First-principles data

r2SCAN gives a regular Si-Si bond with added H and OH near the interface of SiO2 on Si0.75Ge0.25(001) strained to Si (in the Si0.75Ge0.25, 1.6 Å away from interface 1) (remark: one site in one model; its depth differs with its charge; this method missed its lab check) a r(O-H) at charge 0 of 0.972 Å, a harmonic wavenumber of the O-H stretching vibration for charge state 0 of 3522 cm^-1, an anharmonic O-H stretch wavenumber, charge state 0 of 3253 cm^-1, a harmonic O–deuterium stretch wavenumber, q = 0 of 2564 cm^-1 and an anharmonic O-D stretch wavenumber at charge state 0 of 2422 cm^-1.
r2SCAN gives a Si dangling bond (backed by two Si and one O) with added OH near the interface of HfO2/SiO2 on Si(001) (0.5 Å from the bottom SiO2/Si(001) interface (interface 4), on the Si side) (remark: one site in one model; this method missed its lab check) a r(O-H) at charge 0 of 0.967 Å, a harmonic wavenumber of the O-H stretching vibration for charge state 0 of 3699 cm^-1, an anharmonic O-H stretch wavenumber, charge state 0 of 3491 cm^-1, a harmonic O–deuterium stretch wavenumber, q = 0 of 2693 cm^-1 and an anharmonic O-D stretch wavenumber at charge state 0 of 2583 cm^-1.
r2SCAN predicts that a Si dangling bond (backed by two Si and one Ge) with added OH near the interface of HfO2/SiO2 on Si0.5Ge0.5(001) strained to Si (0.6 Å from interface 1 into the Si0.5Ge0.5, whose upper (001) face abuts SiO2) (remark: one site in one model; its depth differs with its charge; this method missed its lab check) has a r(O-H) at charge 0 of 0.962 Å, a harmonic wavenumber of the O-H stretching vibration for charge state 0 of 3805 cm^-1, an anharmonic O-H stretch wavenumber, charge state 0 of 3630 cm^-1, a harmonic O–deuterium stretch wavenumber, q = 0 of 2770 cm^-1 and an anharmonic O-D stretch wavenumber at charge state 0 of 2677 cm^-1.
r2SCAN predicts that Sn on Ga's site with added H near the interface of amorphous Al2O3 on β-Ga2O3(-201) (0.5 Å inside β-phase Ga2O3 from interface #1) (remark: one site in one model; this method missed its lab check) has a r(O-H) at charge +2 of 0.997 Å, a harmonic wavenumber of the O-H stretching vibration for charge state +2 of 3058 cm^-1, an anharmonic O-H stretch wavenumber, charge state +2 of 2677 cm^-1, a harmonic O–deuterium stretch wavenumber, q = +2 of 2226 cm^-1 and an anharmonic O-D stretch wavenumber at charge state +2 of 2028 cm^-1.
r2SCAN predicts that an O vacancy with added H and OH near the interface of Si4O5N2 on Si(001) (z = 0.3 Å into amorphous Si4O5N2, with z = 0 at interface 1) (remark: one site in one model; its depth differs with its charge; this method missed its lab check) has a r(O-H) at charge 0 of 0.966 Å, a harmonic wavenumber of the O-H stretching vibration for charge state 0 of 3654 cm^-1, an anharmonic O-H stretch wavenumber, charge state 0 of 3422 cm^-1, a harmonic O–deuterium stretch wavenumber, q = 0 of 2660 cm^-1 and an anharmonic O-D stretch wavenumber at charge state 0 of 2537 cm^-1.
r2SCAN+rVV10 predicts that a dangling bond on twofold Al-coordinated O with H added near the interface between amorphous Al2O3 and a MoS2 monolayer (z = 1.3 Å into amorphous Al2O3, with z = 0 at interface 1) (remark: one site in one model; this method missed its lab check) has a r(O-H) at charge 0 of 0.970 Å, a harmonic wavenumber of the O-H stretching vibration for charge state 0 of 3600 cm^-1, an anharmonic O-H stretch wavenumber, charge state 0 of 3363 cm^-1, a harmonic O–deuterium stretch wavenumber, q = 0 of 2621 cm^-1 and an anharmonic O-D stretch wavenumber at charge state 0 of 2495 cm^-1.